| compound | symmetry | case | functional | maximum PM-phase persistent d-shell moment [μ_B] | max. d-shell μ_inst [μ_B] |
|---|---|---|---|---|---|
| CrAu5 | Cmmm | -2.4% uniaxial strain along [010] | PBEsol+DMFT | 4.441 | 4.509 |